Calculated properties

r2SCAN predicts that neutral V(Sn) in tin germanide SnGe7 (P-43m) (Ge-rich limit, 32-atom supercell) (remark: doubtful: it includes the strain energy of another functional's geometry) has an energy of formation of 3.60 eV.